Calculated properties

[r2SCAN+D3(BJ)] β-aluminum titanate [Cmcm, no. 63]: static permittivity = 14